bulk diffusion of H in Cu by DFT (r2SCAN) (remark: this method missed its lab check) → activation energy including any defect formation 0.36 eV